Simulation summary

DFT-LDA run on Mn-Zn compound MnZn (P4/mmm, #123), cell parameters taken from MnAl finished: density of states within about 0.2 eV of the Fermi energy = 0.819 states/eV per atom, mean Fermi velocity ⟨vF⟩ = 3.700 10⁵ m/s, spin polarisation near the Fermi level = -46.68 %, largest local spin magnetic moment μ_spin = 2.834 μB [measured: unstrained Mn0.50Zn0.50 (alloy, β1, CsCl type, Pm-3m): ordered moment 3.4 μB (for Mn, canted, total Mn moment, neutron diffraction)]
MS1 run on Co-Cu-Al compound Co₄CuAl₃ (P4mm, #99) (remark: doubtful: it includes the strain energy of another functional's geometry) finished: enthalpy of formation = -0.3 eV/atom
PET-OMat-S (machine-learned potential) run on Co-Rh-Ni compound CoRh₆Ni (I4/mmm, #139) finished: elastic Debye temperature θD = 451.8 K
HSEsol run on Cr-Co-Pt compound CrCoPt₆ (P4mm, #99), +2% (001) biaxial strain, out-of-plane dimension fixed finished: magnetization M = 0.0 μB per atom